{"formula": "monoclinic Cu2SbPS6", "sg": "Cm", "xc": "DFT-PBEsol", "formation energy [eV atom⁻¹]": -0.12}
{"formula": "tetragonal Al2PBi", "sg": "I-42d", "xc": "PBEsol+D3(BJ)", "formation energy [eV atom⁻¹]": -0.13}
{"formula": "monoclinic In3Ga3SeTe5", "sg": "Cm", "case": "ultrathin sheet, 1 layer", "xc": "mBEEF", "remark": "doubtful: it includes the strain energy of another functional's geometry", "formation energy [eV atom⁻¹]": -0.41}
{"formula": "ZrPbO4", "sg": "I41md", "xc": "r²SCAN+rVV10", "remark": "doubtful: it includes the strain energy of another functional's geometry", "formation energy [eV atom⁻¹]": -2.41}